| Compound | Theory | Remark | Work of separation per unit area [J/m²] |
|---|---|---|---|
| Fm-3m LaTe(100) on I-42d SiO2(110) | r2SCAN+rVV10 | this method failed a lab check: work of separation | 0.62 |